Simulation summary

CaV₀.₃₇₅Sn₀.₆₂₅O₃ in Pnma, random mixed crystal by r²SCAN+U -> net spin magnetic moment per atom 0.00 μB per atom, departure of the cell volume from Vegard's law (positive if larger) 0.5 %
Ni₀.₃₇₅Zn₀.₆₂₅WO₄ in P2/c, random mixed crystal by r²SCAN+U -> net spin magnetic moment per atom 0.00 μB per atom